According to hybrid DFT (HSE06), a (100)-oriented CdSn₂Te₃ surface in #139 (t_film = 4.4 Å) (remark: doubtful: this k-mesh is coarse for a metal) has a VBM depth below vacuum of 5.24 eV.

According to DFT (r2SCAN), a (100)-oriented CsK₂OsO₄ surface in #119 (t_film = 12.8 Å) has a VBM depth below vacuum of 3.17 eV.

At the hybrid DFT (HSE06) level, a (112̄0)-oriented MgLuAlO₄ surface in #160 (t_film = 8.4 Å) shows a VBM depth below vacuum of 6.41 eV.

According to HSEsol, a (010)-oriented CaAuBiSe₃ surface in #11 (t_film = 8.1 Å) has a VBM depth below vacuum of 5.52 eV.

At the PBEsol+U+SOC level, the (0001) surface of PuCl3 in P63/m (8.3 Å film) shows a VBM depth below vacuum of 6.91 eV.

According to HISS+SOC, the (110) surface of RbTlO in C2/m (10.6 Å film) has a VBM depth below vacuum of 3.52 eV.

At the hybrid DFT (HSE06) level, a (112̄0)-oriented BaCeN₂ surface in #194 (t_film = 9.1 Å) shows a VBM depth below vacuum of 2.04 eV.

At the hybrid DFT (HSE06) level, a (100)-oriented Cd₃Zn₂S₂Te₃ surface in #44 (t_film = 4.3 Å) shows a VBM depth below vacuum of 5.56 eV.

At the r2SCAN+rVV10 level, the (100) surface of CsAlCl₄ (cesium tetrachloroaluminate) in #62 (t_film = 5.8 Å) shows a VBM depth below vacuum of 7.78 eV.

At the r2SCAN+D3(BJ) level, a two-dimensional (2D) nanosheet of HfSTe in #11 (1L) shows a VBM depth below vacuum of 5.06 eV.

According to r2SCAN+D3(BJ), a two-dimensional (2D) nanosheet of W₂MoS₆ in #8 (2 ML) (remark: doubtful) has a VBM depth below vacuum of 5.50 eV.

At the DFT (LDA) level, a (100)-oriented CsHSe surface in #11 (t_film = 9.5 Å) shows a VBM depth below vacuum of 4.18 eV.

According to DFT (LDA), a (100)-oriented AgCd₂AlO₄ surface in #121 (t_film = 12.6 Å) has a VBM depth below vacuum of 6.79 eV.

At the hybrid DFT (HSE06) level, a sheet of Pt2Se3Te in C2/m (1 layer) (remark: doubtful: this k-mesh is coarse for a metal) shows a VBM depth below vacuum of 5.55 eV.

At the DFT (r2SCAN) level, a (010)-oriented RaAg₂SnS₄ surface in #23 (t_film = 3.6 Å) shows a VBM depth below vacuum of 5.94 eV.

At the hybrid DFT (HSE06) level, the (001) surface of SrNiO3 in Pnma (10.7 Å film) shows a VBM depth below vacuum of 7.09 eV.

At the r2SCAN+rVV10 level, the (11-20) surface of BeZnTe2 in P3m1 (4.1 Å film) shows a VBM depth below vacuum of 6.05 eV.

According to DFT (LDA), a (010)-oriented PbCd₂ZnSe₄ surface in #8 (t_film = 4.2 Å) has a VBM depth below vacuum of 5.68 eV.

According to hybrid DFT (HSE06), a (010)-oriented Al₂AsSb surface in #26 (t_film = 7.2 Å) has a VBM depth below vacuum of 5.16 eV.

At the hybrid DFT (HSE06) level, a (110)-oriented HgPb₂Br₄ surface in #12 (t_film = 12.7 Å) shows a VBM depth below vacuum of 6.26 eV.

At the hybrid DFT (HSE06) level, a (100)-oriented CaCu₂GeSe₄ surface in #121 (t_film = 15.2 Å) shows a VBM depth below vacuum of 5.59 eV.

According to DFT-PBEsol, a neutral vacant Se site (next to 2 Pt and 1 Te) in a sheet of PtTeSe₄ (simulation box of 36 atoms) has a VBM depth below vacuum of 5.05 eV.

At the HISS level, a (112̄0)-oriented YAgAl₄Ge₂ surface in #166 (t_film = 6.3 Å) shows a VBM depth below vacuum of 4.23 eV.

At the hybrid DFT (HSE06) level, a (10-11) film of ZrGe2O6 (about 12 Å thick (on the ordered crystal's own axes), with Se for the outermost O) shows a VBM depth below vacuum of 6.82 eV.

At the PBEsol+D3 level, a (100)-oriented Cu₂InGaSe₂Te₂ surface in #5 (t_film = 14.7 Å) shows a VBM depth below vacuum of 4.72 eV.

According to DFT (r2SCAN), a (100)-oriented Fr₂MoOCl₅ surface in #107 (t_film = 14.5 Å) has a VBM depth below vacuum of 5.88 eV.

At the HSEsol level, a two-dimensional (2D) nanosheet of SrGe₂As₂ in #166 (2 ML) shows a VBM depth below vacuum of 4.16 eV.

At the r2SCAN+D4 level, the (001) surface of Sr2SiO4 in Fddd (6.4 Å film) shows a VBM depth below vacuum of 6.01 eV.

According to DFT (LDA), a (100)-oriented Ga₂AlP₃ surface in #5 (t_film = 17.3 Å) has a VBM depth below vacuum of 5.59 eV.

At the DFT (r2SCAN) level, a (010)-oriented Sn₂STe surface in #26 (t_film = 4.6 Å) shows a VBM depth below vacuum of 5.42 eV.

According to TASK, a (001)-oriented Na₃NbSe₄ surface in #217 (t_film = 7.4 Å) has a VBM depth below vacuum of 6.44 eV.

According to DFT-PBEsol, a (112̄0)-oriented CdHgO₂ surface in #166 (t_film = 5.2 Å) has a VBM depth below vacuum of 5.35 eV.